DFT results

r²SCAN gives an added B atom in a-Ru46W28N26 (relaxed from the largest voids, mean over sites) (remark: a learned potential made the glass) a q_Bader(B) at the lowest-barrier saddle point of 0.74 e, a Bader volume of B at the transition state of the easiest hop of 6.1 Å³, a m_B at the transition state (TS) of the lowest-barrier hop of 0 Bohr magnetons and a d_NN(B) at the saddle point of the lowest-barrier hop of 1.61 Å.

r²SCAN gives an added B atom in a-Ta4N (relaxed from the largest voids, mean over sites) (remark: a learned potential made the glass) a q_Bader(B) at the lowest-barrier saddle point of -1.33 e, a Bader volume of B at the transition state of the easiest hop of 12.2 Å³, a m_B at the transition state (TS) of the lowest-barrier hop of 0 Bohr magnetons and a d_NN(B) at the saddle point of the lowest-barrier hop of 2.17 Å.